Calculated properties

At the r2SCAN level, trigonal Ce2N2S (P-3m1, no. 164) shows a cerium 5d occupation number per atom of 1.9, a Ce 5d-band center vs. VBM (occupied states) of -2.77 eV, a cerium 4f occupation number per atom of 0.9, a Ce 4f-band center vs. VBM (occupied states) of -1.11 eV, a nitrogen 2p occupation number per atom of 3.7 and a N 2p-band center vs. VBM (occupied states) of -1.68 eV.
According to r2SCAN+rVV10, rhombohedral InLaTe2 (R3m, no. 160) has a lanthanum 5d occupation number per atom of 1.8, a lanthanum 4f occupation number per atom of 0.2, a La 4f-band center vs. VBM (occupied states) of -1.79 eV, an indium 5s occupation number per atom of 1.9, an In 5s-band center vs. VBM (occupied states) of -3.76 eV and an indium 5p occupation number per atom of 1.1.
According to r2SCAN, Mn3GeN (Cmcm) has a manganese 3d occupation number per atom of 5.5, a normalized first moment of the occupied Mn 3d projected density of states about EF of -3.22 eV, a germanium 4s occupation number per atom of 1.6, a normalized first moment of the occupied Ge 4s projected density of states about EF of -9.42 eV, a germanium 4p occupation number per atom of 3.4 and a normalized first moment of the occupied Ge 4p projected density of states about EF of -3.66 eV.
According to r2SCAN, CuMnHfS4 (Imma) has a copper 3d occupation number per atom of 9.7, a normalized first moment of the occupied Cu 3d projected density of states about EF of -2.00 eV, a manganese 3d occupation number per atom of 5.3, a normalized first moment of the occupied Mn 3d projected density of states about EF of -3.45 eV, a hafnium 5d occupation number per atom of 2.6 and a sulfur 3p occupation number per atom of 4.8.
At the r2SCAN level, orthorhombic ZnAg6Mg5 (Immm, no. 71) shows a silver 4d occupation number per atom of 9.9, a normalized first moment of the occupied Ag 4d projected density of states about EF of -5.39 eV, a zinc 3d occupation number per atom of 10 and a normalized first moment of the occupied Zn 3d projected density of states about EF of -7.66 eV.
According to r2SCAN, orthorhombic GaLaSi (Pmma, no. 51) has a gallium 4p occupation number per atom of 2.2, a normalized first moment of the occupied Ga 4p projected density of states about EF of -2.92 eV, a silicon 3p occupation number per atom of 2.8 and a normalized first moment of the occupied Si 3p projected density of states about EF of -3.56 eV.
According to r2SCAN, KSmP4O12 (C2/c) has an oxygen 2p occupation number per atom of 5.0 and an O 2p-band center vs. VBM (occupied states) of -2.84 eV.
According to r2SCAN, Y2Sc3S4 (P-3m1) has an yttrium 4d occupation number per atom of 2.3, a scandium 3d occupation number per atom of 1.9, a normalized first moment of the occupied Sc 3d projected density of states about EF of -2.28 eV, a sulfur 3p occupation number per atom of 4.7 and a normalized first moment of the occupied S 3p projected density of states about EF of -5.48 eV.
At the r2SCAN level, rhombohedral NbBa3KO6 (R-3c, no. 167) shows an oxygen 2p occupation number per atom of 5.2 and an O 2p-band center vs. VBM (occupied states) of -1.24 eV.
According to r2SCAN, UAu2Si2 (P4/nmm) has a silicon 3p occupation number per atom of 2.9 and a normalized first moment of the occupied Si 3p projected density of states about EF of -4.17 eV.
According to r2SCAN, monoclinic Mo2K2O7 (C2/m, no. 12) has a potassium 3p occupation number per atom of 6.0, a K 3p-band center vs. VBM (occupied states) of -10.25 eV, a molybdenum 4d occupation number per atom of 3.4, a Mo 4d-band center vs. VBM (occupied states) of -3.08 eV, an oxygen 2p occupation number per atom of 4.8 and an O 2p-band center vs. VBM (occupied states) of -1.47 eV.
At the r2SCAN+U level, rhombohedral SnNpCl6 (R-3, no. 148) shows a chlorine 3p occupation number per atom of 5.3 and a Cl 3p-band center vs. VBM (occupied states) of -2.33 eV.